DFT results

Compound	Space group	System	Functional	E$_{surf}$ [J/m^2]
(110) CaHf$_{4}$Zn$_{5}$ surface	P4/mmm, no. 123	thickness t = 4.7 Å	PBEsol	1.61
Ga2BAs2Sb	Imm2	(100) surface, 7.8 Å film	PET-MAD-S 1.6 (machine-learned potential)	0.73
HfTi2Si2	P4/mbm	(100) surface, 6.9 Å film	PBEsol	2.62
Pt3PdNi4	P4mm	(110) surface, 9.5 Å film	MACE-MPA-0 (machine-learned potential)	2.00